At the ωB97X-D3(BJ) level, the gas-phase oxidative addition CoCp(CO) + GeH4 → CoH(GeH3)Cp(CO) shows a product Ge-H distance for the bond that was broken of 2.31 angstrom, a residual Ge···H Mayer bond order in the product after cleavage of that bond of 0.10, a length of the new cobalt–germanium bond in the reaction product of 2.29 angstrom, a Mayer bond order of the product's new cobalt–germanium bond of 0.79, a length of the new cobalt–hydrogen bond in the reaction product of 1.46 angstrom and a Mayer bond order of the product's new cobalt–hydrogen bond of 0.75.